phosphorus at the Σ11 [1-10](332) symmetrical tilt grain boundary in body-centered cubic molybdenum, solute coverage of 1.07 nm⁻² / r²SCAN (remark: this method missed its lab check) / segregation energy from its most stable site in bulk Mo (negative if bound) (most stable site): -1.43 eV